zinc-blende GaP (F-43m), vacancy of P next to interstitial H, charge -1, spin 1/2, about Cs symmetry, nucleus: P with 4 Ga at 2.35 to 2.39 Å, 2.39 Å from the atom with the most spin, mean of 2 alike
functional: r2SCAN on HSE06 geometries
remark: the isotropic part lacks core polarization
³¹P Fermi contact hyperfine constant: 107 MHz
³¹P anisotropic hyperfine coupling constant b (A∥ = a + 2b): 14.0 MHz

zincblende InP (F-43m), substitutional N on the P site adjacent to a P vacancy (N_P–V_P), charge 0, spin 1/2, about C1 symmetry, nucleus: P with 4 In at 2.54 to 2.64 Å, 2.64 Å from the atom with the most spin, mean of 2 alike
functional: DD-PBE0 on HSE06 geometries
remark: this charge is never the stable one; the isotropic part lacks core polarization
³¹P Fermi contact hyperfine constant: 168 MHz
³¹P anisotropic hyperfine coupling constant b (A∥ = a + 2b): 19.9 MHz